DFT-PBEsol run on NaRuBi₂O₆ in P2₁/c, no. 14, (0 0 1)-oriented surface, thickness t = 4.0 Å (remark: not the ground state) finished: magnetic moment per atom = 0.3 μB per atom
hybrid DFT (HSE06) run on TiIr₂In in P4/mmm, no. 123 finished: calculated bandgap = 0.0 eV
DFT (r2SCAN) run on HfTi₅N₅ in C2/m, no. 12, Zr on the Hf site (ZrHf), substituted fraction x = 1/4 (remark: doubtful) finished: energy of substitution = 0.2 eV
PBEsol+DMFT run on FeNi₅P in P4/mmm, no. 123 finished: maximum dynamically screened moment of a d shell in the paramagnetic state = 2.713 μ_B, largest instantaneous d-shell magnetic moment = 2.877 μ_B